DFT results

amorphous InGaZnO4 of low density (5.53 g/cm³), O vacancy holding one H (charge 0; as H on metal; the missing O was bonded to 2 In and 1 Zn; nearest metals Zn at 1.9 Å, In at 2.2 Å, In at 2.2 Å, In at 3.2 Å and Zn at 3.2 Å) | LAK on r2SCAN geometries (remark: not checked against measurements; a learned potential made the glass; it may ionize in a larger cell; this form is never the stable one in HSE06) | standard deviation of the whole ESR pattern from In, Ga and H hyperfine splittings 934.0 mT | standard deviation of the whole ESR pattern from In, Ga and H hyperfine splittings (without the nucleus that adds most) 18.0 mT | participation ratio of the spin (as a share of a cell of about 170 atoms) 0.022